Computed values

rev-vdW-DF2 predicts that HfTaTe$_{4}$ in P2/m has a formation energy of -0.54 eV/atom. In experiments on Zr2Si (I4/mcm), the formation enthalpy is -210 kJ/mol (298 K). DFT (PBE) gives Zr2Si in I4/mcm (remark: doubtful: it includes the strain energy of another functional's geometry) a formation energy of -0.78 eV/atom. DFT (PBEsol) gives a sheet of MnGeCl6 in R3 (1 layer) (remark: doubtful: it includes the strain energy of another functional's geometry) a formation energy of -0.93 eV/atom. MACE-MPA-0+D3(BJ) (machine-learned potential) predicts that niobium phosphide in I4$_{1}$md has a formation energy of -1.07 eV/atom. PBE+D3(BJ) predicts that InGa3Sb4 in Amm2 has a formation energy of -0.09 eV/atom. DFT (PBEsol) predicts that Ti$_{2}$CN in R-3m (remark: doubtful: it includes the strain energy of another functional's geometry) has a formation energy of -1.60 eV/atom. PET-OMAD-S (machine-learned potential) predicts that HfWCN in P31m has a formation energy of -0.73 eV/atom. RPBE gives ordered Hg$_{0.5}$Zn$_{0.5}$S in Cm (remark: doubtful: it includes the strain energy of another functional's geometry) a formation energy of -0.38 eV/atom.